Calculated properties

With binary-encounter-Bethe (BEB) theory on G0W0 levels//ωB97X-D3(BJ), we obtain for gaseous AuBr (name: gold monobromide) (remark: not checked against measurements) a total electron-impact ionization cross section at 70 eV of 11.1 Å², a total electron-impact ionization cross section at 100 eV of 10.7 Å², a total electron-impact ionization cross section at 200 eV of 8.44 Å², a total electron-impact ionization cross section at 500 eV of 4.96 Å² and a total electron-impact ionization cross section at 1000 eV of 3.01 Å².